Simulation summary

## gas-phase reaction Zr(NMe2)(OiPr)3 → Zr(NMe2)(OiPr)2 + OiPr
ωB97M-V//PBE0-D3(BJ) results
remark: not checked against measurements
bond dissociation enthalpy (BDE) at 298 K: 479.1 kJ/mol
G(products) − G(reactants) at 298 K and 1 bar: 422 kJ/mol
G(products) − G(reactants) at 500 K and 1 bar: 380 kJ/mol
G(products) − G(reactants) at 700 K and 1 bar: 338 kJ/mol

## bare Ru(0001), reaction HfCp(NMe2)3 → C11H22HfN3* + H* (by C-H scission; HfCp(NMe2)3 = (cyclopentadienyl)tris(dimethylamido)hafnium) at a full inhibitor layer of iodoethane (bound by EtI → C2H4* + I* + ½ H2; 2.5 per nm²), less one molecule per cell,, 1.57 nm² cell
r²SCAN+rVV10 results
reacting C···H separation at the transition state: 1.45 angstrom
reacting H···Ru separation at the transition state: 1.68 angstrom
reacting C···Ru separation at the transition state: 2.48 angstrom

## solid Ti(C8H16O2S)2 (C8H16O2S has SMILES CC(C)([O-])CSCC(C)(C)[O-]), 2 formula units per primitive cell of the C2/c molecular crystal
r²SCAN+rVV10//rev-vdW-DF2 results
remark: the same calculation in rev-vdW-DF2 missed its lab check on differences between like compounds
vibrationless sublimation energy Δ_subE at 0 K: 138.1 kJ/mol
Δ_subH at 298 K (approximated by static Δ_subE − 2RT): 133.2 kJ/mol

## clean Mo(110) surface, Cl atom (in ClMoO; bonded to Mo, and to Mo of the surface) of reacted MoOCl4 (split into ClMoO (on Mo) and 3 × Cl (on Mo)), coverage 0.89 × 10¹⁴ cm⁻²
r²SCAN ΔSCF on r²SCAN+rVV10 geometries results
remark: its lab check passed, but had no case like this; other products may be lower
Fermi-referenced Cl 2p3/2 XPS binding energy calibrated to a single measured peak: 198.84 eV

## wurtzite GaN doped with 16.7% Gd on the cation sites, (0001) thin film under -2% biaxial strain, one quasirandom Ga40Gd8N48 supercell
r²SCAN+rVV10 results
remark: not checked against measurements
√(C_33^D/ρ): 6.95 km/s

## clean W(110) surface, reaction Hf(NMe2)4 → Hf(NMe2)3* + NMe2* (Hf(NMe2)4 = tetrakis(dimethylamido)hafnium) at a full inhibitor layer of butanal (bound by butanal → C4H7O* + ½ H2; 4.0 per nm²), less one molecule per cell,, surface cell area 1.48 nm², p = 10 Pa
transition-state theory on optB88-vdW//r²SCAN+rVV10 results
remark: not checked against measurements; the product can fall back, so it assumes a further step that takes 1 s; with estimated vibrations
log10 of the net rate per site in s⁻¹ at 150 °C, for this reaction in the absence of competing ones: -5.9
log10 of the net rate per site in s⁻¹ at 250 °C, for this reaction in the absence of competing ones: -8.5
log10 of the net rate per site in s⁻¹ at 350 °C, for this reaction in the absence of competing ones: -10.3

## amorphous InGaZnO4 of low density (5.53 g/cm³), O atom (bonded to 1 In, 1 Ga and 1 Zn at 1.79 to 2.16 Å), defect-free, quenched sample 6
r²SCAN with semicore states results
remark: such values missed their lab check; a learned potential made the glass
¹⁷O NMR quadrupolar coupling parameter C_Q: -5.36 MHz

## homogeneous gas reaction WO2Cl2 + Si2H6 → WO(SiH3O)(SiH3)Cl2 (addition route)
ωB97M-V//ωB97X-D3(BJ) results
remark: not checked against measurements
ΔH‡(298 K) relative to separated reactants on the singlet surface: 112.0 kJ/mol

## a Si dangling bond (backed by two Si and one O) near the interface of HfO2/SiO2 on Si(001), 0.6 Å into the Si from interface 1, the upper (001) face of Si against SiO2, total charge 0, reaction: Si-H → bare Si + H on a nearby anion
r²SCAN + harmonic transition-state theory results
remark: one path at one site in one model; the products have a lower arrangement; only H's modes are counted; no tunnelling; the same calculation in HSE06 missed its lab check
reverse-rate isotope ratio, H over D, at T = 125 °C: 1.3
reverse-rate isotope ratio, H over D, at T = 400 °C: 1.3

## TaI5(a) → TaI4(a) + I(a) on the Si-terminated (10-12) face of TaSi2
harmonic transition-state theory on optB88-vdW//rev-vdW-DF2 results
remark: the same calculation in rev-vdW-DF2 missed its lab check on barriers; the surface itself rearranges; the saddle has no imaginary mode on a rigid slab; the saddle is mainly another motion than the bond's breaking; further bonds break past the saddle
log10 k_b (s⁻¹ per site, unit coverages) at 300 °C: 0.1

## aqueous cleavage of the Si-Si bond of Si(OSiH3)3-SiH3 (a cluster model of silicon under its native oxide) by F⁻, 3 added explicit waters, c(etchant) = 1 mol/L, along the associative path
PBE0-D3(BJ)/SMD//B3LYP-D4 results
remark: this method missed its lab check
effective activation Gibbs energy at 25 °C (maximum rise above the lowest preceding minimum, reactants included): 74.7 kJ/mol
log10(k_Eyring/s⁻¹) per bond at 25 °C with 1 mol/L etchant: -0.3

## gaseous GeH3Cl, name: chlorogermane
binary-encounter-Bethe (BEB) theory on Hartree-Fock orbitals with an ωB97M-V threshold results
maximum total electron-impact ionization cross section: 7.84 Å²